the gas-phase DEA pathway from Hf(SH)2 to the fragment anion SH⁻ and its neutral counterpart Hf(SH) was studied in B2GP-PLYP-D3(BJ)//ωB97X-D3(BJ) (remark: not checked against measurements; spin-contaminated), where its 0 K thermochemical threshold energy equals 1.99 eV.